Simulation summary

We ran r2SCAN on Cuᵢ in hexagonal gallium nitride (q = +1) (remark: such values missed their lab check, which had only other elements) and found that its initial-state ΔEB(Ga 2p) w.r.t. perfect crystal (avg. of 5 atoms at r = 2.4 Å from defect center, lower-valued of 2 site types at this r) is 0.70 eV and its initial-state Ga 2p core-level binding energy shift relative to the pristine crystal for an atom 2.4 Å from the defect center (higher value of 2 inequivalent site types at that distance) is 0.74 eV. We ran r2SCAN on the Hᵢ–C_{O} pair in β-gallium oxide (space group C2/m) (+1 charge state, on the oxygen site with 3 gallium neighbors between 1.84 and 1.94 Å) (remark: such values missed their lab check, which had only other elements) and found that its initial-state Ga 2p core-level binding energy shift relative to the pristine crystal for an atom 1.4 Å from the defect center is 0.45 eV, its initial-state Ga 2p core-level binding energy shift relative to the pristine crystal for an atom 2.2 Å from the defect center is 0.97 eV, its initial-state Ga 2p core-level binding-energy shift relative to the perfect crystal (single atom 2.7 Å from the defect center, lower value of the 2 inequivalent sites at that distance) is 0.06 eV, its initial-state Ga 2p core-level binding energy shift relative to the pristine crystal for an atom 2.7 Å from the defect center (higher value of 2 inequivalent site types at that distance) is 0.49 eV, its initial-state Ga 2p core-level binding-energy shift relative to the perfect crystal (single atom 3.2 Å from the defect center, lower value of the 2 inequivalent sites at that distance) is 0.44 eV and its initial-state Ga 2p core-level binding energy shift relative to the pristine crystal for an atom 3.2 Å from the defect center (higher value of 2 inequivalent site types at that distance) is 0.62 eV.